DFT results

When ZnMnS2 (space group P3m1, trigonal) is calculated with r2SCAN and HSE06, the frequency of the strongest IR mode is 262 cm^-1, the band strength A of the most intense IR absorption is 393 km/mol, the total infrared intensity is 1053 km/mol and the wavenumber of the highest-lying longitudinal polar phonon is 348 cm^-1.

We ran HSE06 with spin–orbit coupling on YbMg2Sb2 (space group P-3m1) and found that its 600 K conductivity-to-relaxation-time ratio (undoped) is 0.0088 ×10¹⁸ per Ω m s and its 900 K conductivity-to-relaxation-time ratio (undoped) is 0.17 ×10¹⁸ per Ω m s.